We ran PBEsol on r2SCAN geometries on vacancy-assisted zinc migration in hexagonal WC (space group P-6m2) (on the W sublattice, in a pair with one W vacancy) (remark: not checked against measurements; activation energies built on it missed their lab check) and found that its migration barrier within the (001) plane is 3.31 eV, its upper bound on the barrier to 3D long-range migration, Em is 4.27 eV and its maximum saddle-point energy of the dopant-moving jumps, with the lowest dopant–vacancy pair as zero is 1.21 eV.

When Co(Sn) in tetragonal rutile SnO2 (charge -1, spin 2, about D2h symmetry, nucleus: Sn with 6 O at 2.03 to 2.09 Å, 3.68 Å from the atom with the most spin, mean of 4 alike) is calculated with DFT-HSE06 (remark: the isotropic part lacks core polarization), the isotropic component of the tin-119 hyperfine tensor is -2.23 MHz and the A_dip(¹¹⁹Sn) (A∥ = A_iso + 2A_dip) is -1.05 MHz.

When the reaction Ru(C6H6)(chd)* → Ru(cyclo[CCHCHCHCHCH])(chd)* + H* on Ru(10-15) precovered with 5.9 CO per nm² (1.69 nm² cell, chd: 1,3-cyclohexadiene) is calculated with harmonic transition-state theory on RPBE//rev-vdW-DF2 (remark: an adsorbate's ring lies on the surface, and has nearly left its metal; may be too fast, as any rise to the separated fragments isn't counted), the log10 k_fwd (s⁻¹) at 200 °C is 8.2, the log10 k_fwd (s⁻¹) at 300 °C is 9.1 and the log10 k_fwd (s⁻¹) at 400 °C is 9.7.

We ran RPBE on lateral Ir diffusion within the coincidence-lattice interface of Rh(111) on Ti-terminated TiN(111) (periodic interface cell with 16:13 surface cells, 13.9° between the lattices, TiN strain -0.4% × -0.4%) (remark: the same calculation in r2SCAN missed its lab check; an idealized interface; metastable, as the host can rebuild around the defect) and found that its Em of the substitutional Ir–Rh vacancy pair along [-101] is 1.85 eV and its Em of the substitutional Ir–Rh vacancy pair along [1-21] is 1.85 eV.

When the gas-phase dissociative ionization e⁻ + WCl5(OH) → WCl5 + OH⁺ + 2 e⁻ is calculated with CCSD(T)//ωB97X-D3(BJ) (remark: not checked against measurements; some of this molecule's thresholds have a large triples correction), the 0 K thermochemical threshold energy is 15.81 eV.

We ran HISS on a Si dangling bond (backed by three N) with added H near the interface of Si3N4 on the polar faces of Al0.25Ga0.75N (5.1 Å into the amorphous Si3N4 from interface 2, the N face, (000-1), of Al0.25Ga0.75N against Si3N4) (remark: one site in one model; a lower structure may be missing; not checked against measurements) and found that its passivation reaction energy relative to H2 molecules, with the Fermi level at Al0.25Ga0.75N midgap (negative if exothermic) is -1.83 eV.

We ran rev-vdW-DF2 on N2H4* → NH2NH* + H* on Rh(211) at a MeCp precoverage of 1.7 nm⁻² (periodic surface cell of 1.78 square nanometres) (remark: the layer has a lower arrangement that the search missed) and found that its N–H distance in the transition state, breaking bond is 1.58 Å, its magnitude of the TS imaginary frequency with the slab atoms held fixed is 920 cm^-1, its net adsorbate charge at the transition state from Bader analysis is -0.06 e and its ZPE correction to Ea,fwd is -0.25 eV.

When a near-interface Si vacancy in Al2O3/Si(001) (in Si, d = 4.6 Å from interface 1 (top Si(001) face/Al2O3), site CN = 4 (Si)) is calculated with DFT-r2SCAN (remark: one site in one model; the defect moves or rebonds away from this site; a nearby site is lower; a lower state of another sort isn't counted; includes a wider rearrangement of the stack; not converged with the cell's size; the same calculation in HSE06 missed its lab check), the thermodynamic transition level ε(0/-2) relative to the Si valence band maximum is 0.56 eV.

We ran LAK on r2SCAN geometries on Zn2SnO4 (P4122) with Zr on 6.25% of the Sn sites (7.7×10²⁰ cm⁻³) (periodic array of neutral dopants, at the undoped r2SCAN lattice, no spin-orbit coupling) (remark: not checked against measurements) and found that its VBM shift upon doping, with host-core alignment is -0.005 eV, its Bloch spectral weight of the VB edge is 99 %, its atom-projected weight of Zr at the valence band edge EV is 0.1 %, its dopant-induced CB edge shift (host-core reference) is 0.082 eV, its Bloch character retained by the conduction band edge is 97 % and its Zr share of the CB edge is 0.3 %.

When gaseous SiF2(OH)2 (name: difluorodihydroxysilane) is calculated with binary-encounter-Bethe (BEB) theory on G0W0 levels//ωB97X-D3(BJ) (remark: not checked against measurements), the total electron ionization cross section at 15 eV is 0.153 Å², the total electron ionization cross section at 20 eV is 1.34 Å², the total electron ionization cross section at 30 eV is 3.93 Å², the total electron ionization cross section at 50 eV is 6.70 Å², the total electron ionization cross section at 70 eV is 7.81 Å² and the total electron ionization cross section at 100 eV is 8.24 Å².

We ran optB86b-vdW on r2SCAN geometries on K(Mo) in hexagonal MoP (space group P-6m2) (remark: not checked against measurements) and found that its defect formation energy of dissolved K, chemical potentials fixed by bulk K and bulk Mo is 5.00 eV.

When the reaction W((CH3)3CN)2(N(CH3)2)2* → W((CH3)3CN)2(CH3NCH2)(N(CH3)2)* + H* on Si-terminated tetragonal WSi2(112) is calculated with optB88-vdW//rev-vdW-DF2 (remark: the same calculation in rev-vdW-DF2 missed its lab check), the transition-state energy referenced to the vapor-phase reactant is -1.49 eV.

We ran RPBE on Co diffusion along the Σ19 (331)[1-10] symmetric tilt grain boundary in fcc Cu (remark: the same calculation in r2SCAN missed its lab check) and found that its segregation energy from the Cu lattice interior, most stable bulk site as reference (negative = stable segregation) is 0.00 eV.

When the reaction MoOCl3* → MoCl3* + O* on Mo(110) precovered with 8.0 Cl per nm² (1.12 nm² cell) is calculated with RPBE//rev-vdW-DF2 (remark: the layer rearranges into a higher form than its reference, and a lower one may exist), the transition-state energy referenced to the vapor-phase reactant is 2.57 eV and the ETS(covered) − ETS(clean), both relative to the gas phase is 5.29 eV.

When a Cl atom (bonded to Al of the surface) of reacted SiHCl3 (split into Cl2HSi (on O) and Cl (on Al)) on amorphous Al2O3 with 7.2 F atoms/nm² (adsorbed at an areal density of 0.90/nm²) is calculated with r2SCAN+rVV10 (remark: one small patch, and a learned potential made the glass; the surface is metastable, as it has a lower form; other products may be lower), the distance from adsorbate Cl to the bonded surface Al atom is 2.09 Å and the height above the topmost non-hydrogen atom of the adsorbate-free surface is 1.1 Å.

We ran PBEsol ΔSCF on r2SCAN+rVV10 geometries on a surface O atom (bonded to Ir, and to Si of the adsorbate; 0.8 Å above the adsorbate-free surface's top heavy atom) beside reacted SiBr4 (split into Br2Si (on Ir and O) and 2 × Br (on Ir)) on Ir(111)-(2×2) with 0.25 ML of O in fcc sites (adsorbed at an areal density of 0.98/nm²) (remark: its lab check passed, but had no case like this; other products may be lower) and found that its O 1s core-level binding energy relative to EF (calibrated against one experimental peak) is 529.42 eV.

When aqueous-phase [Hf(C7H3NO4)(OH)2(H2O)2] (pentagonal bipyramidal, singlet, ligand bound by 2 carboxyl O and 1 ring N; ligand, in any protonation state: dipicolinate) is calculated with B3LYP-D4/C-PCM with no outer waters, the max. harmonic vib. freq. is 3840 cm^-1.

When Fe(Y) in cubic Y2O3 (space group Ia-3) (Y site surrounded by 6 O atoms averaging 2.28 Å away, m_tot(q = -1) = 4 μB, m_tot(q = -2) = 3 μB, q = -1 not in its ground-state configuration) is calculated with DFT-HSE06 (remark: such values missed their lab check), the lattice relaxation energy in charge state -1, starting from the relaxed structure of charge state -2 is 1.32 eV, the Huang–Rhys factor on the q = -1 potential energy surface, starting from the q = -2 structure is 45, the energy of the effective phonon mode at charge -1, 1D configuration coordinate for the -1/-2 transition is 25 meV, the lattice relaxation energy in charge state -2, starting from the relaxed structure of charge state -1 is 1.27 eV, the Huang–Rhys factor on the q = -2 potential energy surface, starting from the q = -1 structure is 38 and the energy of the effective phonon mode at charge -2, 1D configuration coordinate for the -1/-2 transition is 28 meV.

We ran DFT-HSE06 on the Ge(Al)–Mg(Al) center in AlN (charge -1, spin 1/2, about C1 symmetry, nucleus: Al with 4 N at 1.84 to 1.90 Å, 3.22 Å from the atom with the most spin) (remark: this charge is never the stable one; the isotropic part lacks core polarization) and found that its smallest-magnitude principal value of the ²⁷Al hyperfine tensor is 20.0 MHz, its ²⁷Al principal hyperfine constant Aii (middle in magnitude) is 20.1 MHz and its largest-magnitude principal value of the ²⁷Al hyperfine tensor is 26.4 MHz.

When the intermediate in the aqueous oxidation of the Si-Si bond of Si(SiH3)2F-SiH3 (a cluster model of silicon) by H2O2 with HF (3 further explicit waters, etchant at 1 mol/L, its parts already together, multistep oxidation; at this point: adduct) is calculated with B3LYP-D4/C-PCM, the Si–Si(leaving group) distance is 2.357 Å, the length of the new Si-O bond is 2.121 Å and the ∠(new ligand–central atom–leaving group) is 85 degrees.

When the C(O)–La(Hf) center in monoclinic HfO2 (space group P21/c) (O site surrounded by 3 Hf atoms averaging 2.08 Å away, m_tot(q = +1) = 2 μB, m_tot(q = 0) = 1 μB, q = 0 not in its ground-state configuration) is calculated with DFT-HSE06 (remark: it has rearranged away from the named sites; one charge is never the lowest (negative U); the host also self-traps holes; such values missed their lab check), the PL band width W(0 K) for hole capture by the 0 state is 0.53 eV.

When an O atom (of a hydroxyl; neighbours In at 2.18 Å (which has 6 O), In at 2.19 Å (6 O); H at 0.970 Å; 0.97 Å from the defect) at interstitial H (charge +1; as a hydroxyl; nearest metals In at 2.7 Å, In at 2.8 Å, Zn at 2.9 Å, Zn at 2.9 Å and Ga at 3.1 Å) in a-InGaZnO (In:Ga:Zn = 1:1:2) is calculated with r2SCAN with half a core hole (remark: such values missed their lab check; a learned potential made the glass), the O K-edge XANES onset shift (same atom, with defect minus without) is 2.23 eV and the O K-edge XAS centroid shift vs. the same atom in the defect-free structure is 1.37 eV.

We ran HSE06-D3(BJ)//r2SCAN+rVV10 on the etch step (*Ge)GeH2Cl + HF(g) → *GeH + GeH2ClF(g) (HF breaking the last Ge-Ge back bond) on H-covered Ge(111) with one adatom bound to each topmost Ge (lateral cell size: 1.25 nm²) (remark: not checked against measurements) and found that its reactant adsorption energy (negative if bound) is -0.28 eV, its ΔE (separated reactants → separated products) is 0.36 eV, its ΔE (separated reactants → adsorbed products) is 0.08 eV and its desorption energy of the gas-phase product is 0.27 eV.

When SiHCl2 on Si-terminated C54 TiSi2(111) with preadsorbed CH3 (10.3 nm⁻²) (periodic surface cell of 1.36 square nanometres) is calculated with r2SCAN+rVV10//rev-vdW-DF2 (remark: the same calculation in rev-vdW-DF2 missed its lab check on clean surfaces; the surface itself rearranges; includes a transfer of charge that depends on the cell, and is probably overstated; the layer has a lower arrangement that the search missed; may include a further rebuilding of the surface; it binds differently on the clean surface), the adsorption energy relative to that on the clean surface (positive = destabilized) is 1.69 eV.